Crystal  System  Method  Remark  Result
Me-amd* + SiH* formation from SiHN(C(CH$_{3}$)(NCH$_{3}$))(CH$_{3}$)* on a (10$\bar{1}$1)-oriented Ru surface  Me-amd: N,N'-dimethylacetamidinate  harmonic transition-state theory on rev-vdW-DF2  this method missed its lab check on barriers  log10 of the rate constant of the forward reaction in s⁻¹ at 200 °C 9.2; log10 of the rate constant of the forward reaction in s⁻¹ at 300 °C 9.9; log10 of the rate constant of the forward reaction in s⁻¹ at 400 °C 10.3; log10 of the reverse rate constant in s⁻¹ at 300 °C, per site at unit coverages 4.5
splitting of chemisorbed Al(C$_{2}$H$_{5}$)I into adsorbed Al(C$_{2}$H$_{5}$) and an iodine adatom on Al-terminated Al$_{3}$Ta(110)  -  harmonic transition-state theory on rev-vdW-DF2  this method missed its lab check on barriers; the saddle has no imaginary mode on a rigid slab  log10 of the rate constant of the forward reaction in s⁻¹ at 200 °C 9.3; log10 of the rate constant of the forward reaction in s⁻¹ at 300 °C 9.9; log10 of the rate constant of the forward reaction in s⁻¹ at 400 °C 10.3; log10 of the reverse rate constant in s⁻¹ at 300 °C, per site at unit coverages 12.5
Zn(C$_{2}$H$_{5}$)(hfac)* dissociation to Zn(C$_{2}$H$_{5}$)* + hfac* on the (111) face of copper  hfac: hexafluoroacetylacetonate  harmonic transition-state theory on rev-vdW-DF2  this method missed its lab check on barriers  log10 of the rate constant of the forward reaction in s⁻¹ at 200 °C 10.1; log10 of the rate constant of the forward reaction in s⁻¹ at 300 °C 10.6; log10 of the rate constant of the forward reaction in s⁻¹ at 400 °C 10.9; log10 of the reverse rate constant in s⁻¹ at 300 °C, per site at unit coverages 12.3; log10 γ at 300 °C, γ = reaction probability per gas-surface collision 0.0
the reaction SiN* → N* + Si* on Ni-terminated δ-Ni2Si(100) (axes b < a < c)  -  harmonic transition-state theory on RPBE//rev-vdW-DF2  -  log10 of the rate constant of the forward reaction in s⁻¹ at 200 °C 2.7; log10 of the rate constant of the forward reaction in s⁻¹ at 300 °C 4.4; log10 of the rate constant of the forward reaction in s⁻¹ at 400 °C 5.7
CH3CH2C(O)CHCCHC* + O* → CH3CH2C(O)CHCCC* + OH* on Ir(211)  -  harmonic transition-state theory on rev-vdW-DF2  this method missed its lab check on barriers  log10 of the forward rate constant in s⁻¹ at 200 °C, per site at unit coverages -7.5; log10 of the forward rate constant in s⁻¹ at 300 °C, per site at unit coverages -3.7; log10 of the forward rate constant in s⁻¹ at 400 °C, per site at unit coverages -1.1; log10 of the reverse rate constant in s⁻¹ at 300 °C, per site at unit coverages -0.6
elementary step Ta(NH$_{3}$)I$_{5}$* → Ta(NH$_{3}$)I$_{4}$* + I* on the N-terminated (10$\bar{1}$1) surface of ε-phase TaN  -  harmonic transition-state theory on rev-vdW-DF2  this method missed its lab check on barriers  log10 of the rate constant of the forward reaction in s⁻¹ at 200 °C 11.9; log10 of the rate constant of the forward reaction in s⁻¹ at 300 °C 11.9; log10 of the rate constant of the forward reaction in s⁻¹ at 400 °C 12.0; log10 of the reverse rate constant in s⁻¹ at 300 °C, per site at unit coverages -18.1
surface dissociation step CH$_{2}$OH* + * → HCHO* + H* on Co/Si-terminated CoSi(100)  -  harmonic transition-state theory on optB88-vdW//rev-vdW-DF2  the same calculation in rev-vdW-DF2 missed its lab check on barriers  log10 of the rate constant of the forward reaction in s⁻¹ at 200 °C 7.4; log10 of the rate constant of the forward reaction in s⁻¹ at 300 °C 8.4; log10 of the rate constant of the forward reaction in s⁻¹ at 400 °C 9.1; log10 of the reverse rate constant in s⁻¹ at 300 °C, per site at unit coverages 4.5
the reaction Al(Me-amd)* → Al* + Me-amd* on Al/Ir-terminated IrAl(110)  Me-amd: N,N'-dimethylacetamidinate  harmonic transition-state theory on optB88-vdW//rev-vdW-DF2  the same calculation in rev-vdW-DF2 missed its lab check on barriers; the saddle has no imaginary mode on a rigid slab; DFT didn't follow the whole path  log10 of the rate constant of the forward reaction in s⁻¹ at 200 °C -3.1; log10 of the rate constant of the forward reaction in s⁻¹ at 300 °C -0.7; log10 of the rate constant of the forward reaction in s⁻¹ at 400 °C 0.9; log10 of the reverse rate constant in s⁻¹ at 300 °C, per site at unit coverages 11.0
the reaction Mo(NH2)F5* → Mo(NH2)F4* + F* on Mo/N-terminated β-Mo2N(001)  -  harmonic transition-state theory on rev-vdW-DF2  this method missed its lab check on barriers  log10 of the rate constant of the forward reaction in s⁻¹ at 200 °C 9.8; log10 of the rate constant of the forward reaction in s⁻¹ at 300 °C 10.2; log10 of the rate constant of the forward reaction in s⁻¹ at 400 °C 10.5; log10 of the reverse rate constant in s⁻¹ at 300 °C, per site at unit coverages -8.5
AlCl2F(ads) → AlClF(ads) + Cl(ads) on Al-terminated Al3Ti(110)  -  harmonic transition-state theory on RPBE//rev-vdW-DF2  -  log10 of the rate constant of the forward reaction in s⁻¹ at 200 °C 9.8; log10 of the rate constant of the forward reaction in s⁻¹ at 300 °C 10.3; log10 of the rate constant of the forward reaction in s⁻¹ at 400 °C 10.7; log10 of the reverse rate constant in s⁻¹ at 300 °C, per site at unit coverages 11.7; log10 γ at 300 °C, γ = reaction probability per gas-surface collision 0.0
the reaction BH2OC(CF3)(CHC(CF3)(O))* → hfac* + BH2* on Rh(211)  hfac: hexafluoroacetylacetonate  harmonic transition-state theory on r²SCAN+rVV10//rev-vdW-DF2  the same calculation in rev-vdW-DF2 missed its lab check on barriers; the slab's lower magnetic state isn't used  log10 of the rate constant of the forward reaction in s⁻¹ at 200 °C -1.4; log10 of the rate constant of the forward reaction in s⁻¹ at 300 °C 1.1; log10 of the rate constant of the forward reaction in s⁻¹ at 400 °C 2.9; log10 of the reverse rate constant in s⁻¹ at 300 °C, per site at unit coverages 1.1; log10 γ at 300 °C, γ = reaction probability per gas-surface collision 0.0
splitting of chemisorbed SiBrI$_{2}$ into adsorbed SiBrI and an iodine adatom on Si-terminated Mo$_{3}$Si(110)  -  harmonic transition-state theory on optB88-vdW//rev-vdW-DF2  the same calculation in rev-vdW-DF2 missed its lab check on barriers  log10 of the rate constant of the forward reaction in s⁻¹ at 200 °C 10.7; log10 of the rate constant of the forward reaction in s⁻¹ at 300 °C 11.1; log10 of the rate constant of the forward reaction in s⁻¹ at 400 °C 11.3; log10 of the reverse rate constant in s⁻¹ at 300 °C, per site at unit coverages 11.6